Computed values

With ωB97M-V/C-PCM//B3LYP-D4, we obtain for the wet-etch step in which HF in water breaks the Si-C bond of the SiC or SiCO model cluster Si(CH2SiH3)2(OH)-CH2SiH3 (3 further explicit waters, etchant at 1 mol/L, dissociative path) (remark: this method missed its lab check) a Gibbs free energy barrier at 25 °C (largest rise from the reactants or any preceding minimum) of 154.6 kJ/mol and a decadic logarithm of the Eyring–Polanyi rate per bond in s⁻¹ at 25 °C with etchant at 1 mol dm⁻³ of -14.3. Calculations on CH3C* + O* → CH2C* + OH* on Ru(0001) with harmonic transition-state theory on RPBE//rev-vdW-DF2 yield a log10 of the forward rate constant in site⁻¹ s⁻¹ at 200 °C and unit coverages of -4.6, a log10 of the forward rate constant in site⁻¹ s⁻¹ at 300 °C and unit coverages of -1.7, a log10 of the forward rate constant in site⁻¹ s⁻¹ at 400 °C and unit coverages of 0.4 and a log10 of the reverse rate coefficient in s⁻¹ per surface site at 300 °C, for unit coverages of the reacting species of 5.2. With RPBE//rev-vdW-DF2, we obtain for the reaction BH3* → BH2* + H* on Mo(110) precovered with 2.9 (CH3)3CN per nm² (1.75 nm² cell) (remark: the barrier may be too high, as the path starts above the reactants' lowest state) a transition-state energy relative to the adsorbed reactant of 0.29 eV and a reverse reaction barrier with respect to separately adsorbed products of 0.58 eV. Calculations on an O atom (bonded to 2 In and 1 Ga at 1.82 to 2.18 Å) in InGaZnO4 in a low-density amorphous state at 4.75 g/cm³ (defect-free, quenched sample 1) with DFT (r2SCAN) (remark: such values missed their lab check; a learned potential made the glass) yield a ¹⁷O quadrupole coupling C_Q (eQV_zz/h) of 4.39 MHz and a quadrupolar asymmetry of 0.31. Calculations on an O vacancy with added 2 H near the interface of monoclinic HfO2(001) on amorphous SiO2 (1.5 Å into the monoclinic HfO2 from interface 1) with hybrid DFT (HSE06) (remark: one site in one model; not checked against measurements) yield a binding energy (positive if bound) relative to 2 free H atoms (Fermi level at the CBM of monoclinic HfO2) of 6.45 eV. With r2SCAN + SOC, we obtain for alpha-ThSi2-type LaGe2 (I41/amd) (r2SCAN structure) a G/A (ballistic) across (001) of 0.404 ×10¹⁵ S/m², a G/A (ballistic) across (100) of 0.341 ×10¹⁵ S/m², a G/A (ballistic) across (110) of 0.370 ×10¹⁵ S/m², a G/A (ballistic) across (101) of 0.353 ×10¹⁵ S/m² and a G/A (ballistic) across (111) of 0.375 ×10¹⁵ S/m². Calculations on AlH3Cl adsorbed on Al/Sc-terminated Al3Sc(111) with rev-vdW-DF2 (remark: some starts fell apart, so it may be short-lived) yield a net atoms-in-molecules (AIM) charge of the adsorbate of -0.94 e, a Δφ on adsorption at 1.16 nm² per adsorbate of 0.47 eV and an ω_max of the adsorbate (harmonic) of 1904 1/cm. Calculations on the Sb + Xe system (two neutral atoms in free space) (lowest electronic state found, classical scattering by the repulsive part of the potential, by centre-of-mass energy) with scalar-relativistic Hartree-Fock (remark: not checked against measurements) yield a cross section for momentum transfer at an energy of 100 eV of 6.33 Å², a cross section for momentum transfer at an energy of 300 eV of 3.90 Å², a cross section for momentum transfer at an energy of 1000 eV of 2.18 Å² and a cross section for momentum transfer at an energy of 3000 eV of 1.15 Å².